Computed values

Calculations on La$_2$BaTe$_3$ (space group Immm) with r2SCAN+rVV10 yield a resistivity times mean free path along worst axis of 26.2 ×10⁻¹⁶ Ω m².
With r2SCAN+U, we obtain for Mn$_2$F$_7$ (space group C2/m) an effective density of valence states at 300 K of 1.5e+20 per cm³, a distance to the next valence band of its spin of 0.47 eV and a distance to the valence top of the other spin of 1.27 eV.